CuNiCrO4 in Imma by r2SCAN+U → net magnetic moment μ 0.43 μ_B/atom
MoULi₂O₆ in P1 by r2SCAN+U → volume 11.4 Å³ per atom
BaAuIn$_2$Si in I4mm by DFT (r2SCAN) → DOS at E$_F$ 0.31 per eV per atom
AmScSb in P4/nmm by r2SCAN+rVV10 → scandium electric field gradient (V$_{zz}$) 0.46 ×10²¹ V/m², quadrupole asymmetry parameter for scandium 0.00, size of the Sc NMR quadrupolar coupling C$_Q$ 2.46 MHz, highest zero-field quadrupole resonance frequency of the Sc nuclei 0.527 MHz, antimony electric field gradient (V$_{zz}$) 2.20 ×10²¹ V/m², quadrupole asymmetry parameter for antimony 0.00
RbCdMnBr$_5$ in C2/c by r2SCAN+U+rVV10 → E$_{hull}$ 60 meV atom⁻¹, density 4.12 g/cm³
SrYRh$_6$B$_4$ in Pmmm by DFT (r2SCAN) → Sr 4d projected DOS at the Fermi level (states/eV per Sr atom) 0.27, Y 4d projected DOS at the Fermi level (states/eV per Y atom) 0.75, Rh 4d projected DOS at the Fermi level (states/eV per Rh atom) 0.31, B 2p projected DOS at the Fermi level (states/eV per B atom) 0.17
Hf$_2$TaPd in P4/mmm by DFT (r2SCAN) → number of electrons in occupied 5d states per Hf atom 3.0, E$_F$-referenced center of mass of the occupied Hf 5d partial DOS -2.13 eV, number of electrons in occupied 5d states per Ta atom 4.0, E$_F$-referenced center of mass of the occupied Ta 5d partial DOS -1.75 eV, number of electrons in occupied 4d states per Pd atom 9.2, E$_F$-referenced center of mass of the occupied Pd 4d partial DOS -3.97 eV
Ba$_2$NiGa in R3m by r2SCAN+rVV10 → ω$_p$ 2.41 eV, rms electron group velocity at E$_F$ 3.07 ×10⁵ m/s, λ × ρ$_0$ 29.3 ×10⁻¹⁶ Ω m², minimum plasma frequency 1.26 eV, maximum plasma energy ħω_p 2.81 eV, figure of merit ρλ along the optimal transport axis 22.7 ×10⁻¹⁶ Ω m²